First-principles data

Within HSE06 hybrid DFT, an O vacancy with added H near the interface of monoclinic HfO2(001) on amorphous SiO2 (5.9 Å into the monoclinic HfO2 from interface 1) (remark: one site in one model; this method missed its lab check) is found to have an isotropic Hf-177 hyperfine coupling constant of the atom with the largest spin density, charge state 0 of -52.8 MHz.